crystal & symmetry & method & DOS near EF (about ±0.2 eV) [states/eV per atom] & spin polarisation in the vicinity of the Fermi level [%] & maximum spin magnetic moment on a single atom [μ_B] \\
\hline
CaFeGeO₆Sr & F-43m, no. 216 & DFT-PBEsol & 0.347 & -46.65 & 2.831 \\